r²SCAN shifted to the HSE06 gap gives Cs3PbHg2F9 in P-3m1 a direct absorption edge (α = 1 μm⁻¹) of 4.06 eV, a computed offset of the absorption onset above the band gap of 1.37 eV, a direct absorption edge (α = 10 μm⁻¹) of 4.11 eV, an absorption coefficient at 589 nm from direct transitions of 0.00 per μm and an ideal solar conversion efficiency of a 0.5 micron thick PV cell without phonon-assisted absorption of 0.0 %. r²SCAN+U shifted to the HSE06 gap gives NiIn2GeO6 in R3 a direct absorption edge (α = 1 μm⁻¹) of 3.88 eV, a computed offset of the absorption onset above the band gap of 0.65 eV, a direct absorption edge (α = 10 μm⁻¹) of 4.73 eV, an absorption coefficient at 589 nm from direct transitions of 0.00 per μm and an ideal solar conversion efficiency of a 0.5 micron thick PV cell without phonon-assisted absorption of 0.5 %. r²SCAN+U shifted to the HSE06 gap gives BaV(BO3)2 in R-3 a direct absorption edge (α = 1 μm⁻¹) of 2.93 eV, a computed offset of the absorption onset above the band gap of 0.18 eV, a direct absorption edge (α = 10 μm⁻¹) of 3.03 eV, an absorption coefficient at 589 nm from direct transitions of 0.00 per μm and an ideal solar conversion efficiency of a 0.5 micron thick PV cell without phonon-assisted absorption of 4.3 %. r²SCAN shifted to the HSE06 gap predicts that BiF3 in P63/mmc has a direct absorption edge (α = 1 μm⁻¹) of 6.79 eV, a computed offset of the absorption onset above the band gap of 0.02 eV, a direct absorption edge (α = 10 μm⁻¹) of 6.83 eV, an absorption coefficient at 589 nm from direct transitions of 0.00 per μm and an ideal solar conversion efficiency of a 0.5 micron thick PV cell without phonon-assisted absorption of 0.0 %. r²SCAN shifted to the HSE06 gap predicts that Cs4CuGe2O7 in P-1 has a direct absorption edge (α = 1 μm⁻¹) of 3.89 eV, a computed offset of the absorption onset above the band gap of 0.04 eV, a direct absorption edge (α = 10 μm⁻¹) of 5.39 eV, an absorption coefficient at 589 nm from direct transitions of 0.00 per μm and an ideal solar conversion efficiency of a 0.5 micron thick PV cell without phonon-assisted absorption of 0.1 %. r²SCAN shifted to the HSE06 gap predicts that Na2CaV4O12 in P4/nbm has a direct absorption edge (α = 1 μm⁻¹) of 4.54 eV, a computed offset of the absorption onset above the band gap of 0.10 eV, a direct absorption edge (α = 10 μm⁻¹) of 4.74 eV, an absorption coefficient at 589 nm from direct transitions of 0.00 per μm and an ideal solar conversion efficiency of a 0.5 micron thick PV cell without phonon-assisted absorption of 0.0 %. r²SCAN shifted to the HSE06 gap gives Rb5KF6 in C2/m a direct absorption edge (α = 1 μm⁻¹) of 7.82 eV, a computed offset of the absorption onset above the band gap of 0.10 eV, a direct absorption edge (α = 10 μm⁻¹) of 8.75 eV, an absorption coefficient at 589 nm from direct transitions of 0.00 per μm and an ideal solar conversion efficiency of a 0.5 micron thick PV cell without phonon-assisted absorption of 0.0 %. r²SCAN shifted to the HSE06 gap gives SrScCmO4 in Cmc21 a direct absorption edge (α = 1 μm⁻¹) of 5.09 eV, a computed offset of the absorption onset above the band gap of 0.13 eV, a direct absorption edge (α = 10 μm⁻¹) of 5.32 eV, an absorption coefficient at 589 nm from direct transitions of 0.00 per μm and an ideal solar conversion efficiency of a 0.5 micron thick PV cell without phonon-assisted absorption of 0.0 %. r²SCAN+rVV10 shifted to the HSE06 gap gives C2H10Cl4CuN2 in P21/c a direct absorption edge (α = 1 μm⁻¹) of 2.95 eV, a computed offset of the absorption onset above the band gap of 0.21 eV, a direct absorption edge (α = 10 μm⁻¹) of 3.01 eV, an absorption coefficient at 589 nm from direct transitions of 0.00 per μm and an ideal solar conversion efficiency of a 0.5 micron thick PV cell without phonon-assisted absorption of 5.3 %. r²SCAN shifted to the HSE06 gap predicts that Ba2CaGa2O6 in I4/mmm has a direct absorption edge (α = 1 μm⁻¹) of 3.50 eV, a computed offset of the absorption onset above the band gap of 0.68 eV, a direct absorption edge (α = 10 μm⁻¹) of 5.22 eV, an absorption coefficient at 589 nm from direct transitions of 0.00 per μm and an ideal solar conversion efficiency of a 0.5 micron thick PV cell without phonon-assisted absorption of 1.0 %. r²SCAN shifted to the HSE06 gap gives SrCaAl2Si2N6 in P1 a direct absorption edge (α = 1 μm⁻¹) of 5.12 eV, a computed offset of the absorption onset above the band gap of 0.48 eV, a direct absorption edge (α = 10 μm⁻¹) of 5.51 eV, an absorption coefficient at 589 nm from direct transitions of 0.00 per μm and an ideal solar conversion efficiency of a 0.5 micron thick PV cell without phonon-assisted absorption of 0.0 %. r²SCAN+U shifted to the HSE06 gap gives K3Ce2YO6 in C2/m a direct absorption edge (α = 1 μm⁻¹) of 2.92 eV, a computed offset of the absorption onset above the band gap of 0.09 eV, a direct absorption edge (α = 10 μm⁻¹) of 6.22 eV, an absorption coefficient at 589 nm from direct transitions of 0.00 per μm and an ideal solar conversion efficiency of a 0.5 micron thick PV cell without phonon-assisted absorption of 5.1 %. r²SCAN shifted to the HSE06 gap predicts that CsNa2Ca2F7 in I4/mmm has a direct absorption edge (α = 1 μm⁻¹) of 8.97 eV, a computed offset of the absorption onset above the band gap of 0.23 eV, a direct absorption edge (α = 10 μm⁻¹) of 9.67 eV, an absorption coefficient at 589 nm from direct transitions of 0.00 per μm and an ideal solar conversion efficiency of a 0.5 micron thick PV cell without phonon-assisted absorption of 0.0 %. r²SCAN+rVV10 shifted to the HSE06 gap gives C14H22O8P2S2 in P-1 a direct absorption edge (α = 1 μm⁻¹) of 3.97 eV, a computed offset of the absorption onset above the band gap of 0.07 eV, a direct absorption edge (α = 10 μm⁻¹) of 3.98 eV, an absorption coefficient at 589 nm from direct transitions of 0.00 per μm and an ideal solar conversion efficiency of a 0.5 micron thick PV cell without phonon-assisted absorption of 0.0 %. r²SCAN+rVV10 shifted to the HSE06 gap predicts that SrPbCl4 in I41/amd has a direct absorption edge (α = 1 μm⁻¹) of 5.37 eV, a computed offset of the absorption onset above the band gap of 0.34 eV, a direct absorption edge (α = 10 μm⁻¹) of 5.44 eV, an absorption coefficient at 589 nm from direct transitions of 0.00 per μm and an ideal solar conversion efficiency of a 0.5 micron thick PV cell without phonon-assisted absorption of 0.0 %. r²SCAN+U shifted to the HSE06 gap predicts that NiGeTeO6 in P-31c has a direct absorption edge (α = 1 μm⁻¹) of 4.51 eV, a computed offset of the absorption onset above the band gap of 0.46 eV, a direct absorption edge (α = 10 μm⁻¹) of 5.26 eV, an absorption coefficient at 589 nm from direct transitions of 0.00 per μm and an ideal solar conversion efficiency of a 0.5 micron thick PV cell without phonon-assisted absorption of 0.0 %.